Computed values

According to r2SCAN meta-GGA, Mn4RuSi3 (space group P-31m) has a bulk modulus of 153 GPa.
At the r2SCAN meta-GGA level, Ca8Nb7VO24(O2)4 (space group P1) shows a bulk modulus of 98 GPa.
In experiments on AlAs (zincblende, F-43m), the bulk modulus is 77 GPa. According to r2SCAN+rVV10, wurtzite AlAs (space group P63mc) has a bulk modulus of 77 GPa.
According to r2SCAN+rVV10, Ta6W5Ir (space group Immm) has a bulk modulus of 272 GPa.
According to r2SCAN+rVV10, SrCu2O4 (space group I41/a) has a bulk modulus of 128 GPa.
According to r2SCAN meta-GGA, Ti2MoPb (space group Fm-3m) has a bulk modulus of 150 GPa.
According to r2SCAN meta-GGA, ThIr3 (space group R-3m) has a bulk modulus of 235 GPa.
According to r2SCAN meta-GGA, WRu3 (space group P-6m2) has a bulk modulus of 327 GPa.
According to r2SCAN meta-GGA, HfCu2 (space group I4/mmm) has a bulk modulus of 149 GPa.
At the r2SCAN meta-GGA level, Sc3Mg4Al (space group Immm) shows a bulk modulus of 53 GPa.
According to r2SCAN meta-GGA, Pt2Tl3 (space group R-3c) has a bulk modulus of 71 GPa.
At the r2SCAN+rVV10 level, In2TeSe (space group P-3m1) shows a bulk modulus of 26 GPa.
At the r2SCAN+rVV10 level, Na3LiGa4Se6 (space group C2/m) shows a bulk modulus of 35 GPa.
At the DFT (PBEsol) level, Zr3NbC4 (space group R-3m) shows a bulk modulus of 257 GPa.
At the r2SCAN meta-GGA level, ordered NaBr0.5Cl0.5 (space group P4/mmm) shows a bulk modulus of 25 GPa.
According to r2SCAN+U, MgFeTi(PO4)3 (space group R3c) has a bulk modulus of 138 GPa.
At the r2SCAN meta-GGA level, GeV16Si7O56 (space group R-3) shows a bulk modulus of 66 GPa.
According to r2SCAN meta-GGA, Y4InN3 (space group P63/mmc) has a bulk modulus of 118 GPa.
At the r2SCAN meta-GGA level, Pd7AgAs2 (space group I4/mmm) shows a bulk modulus of 152 GPa.
According to r2SCAN meta-GGA, Zr3NiC (space group Cmcm) has a bulk modulus of 149 GPa.
According to r2SCAN+rVV10, LiCaAlF6 (space group P-31c) has a bulk modulus of 78 GPa.
According to DFT (PBEsol), V5Ge (space group Cmmm) has a bulk modulus of 198 GPa.
At the DFT (PBEsol) level, Sc5SiS4 (space group I4/m) shows a bulk modulus of 102 GPa.
According to r2SCAN meta-GGA, Ag8Cd16Al7HfO32 (space group I-42m) has a bulk modulus of 110 GPa.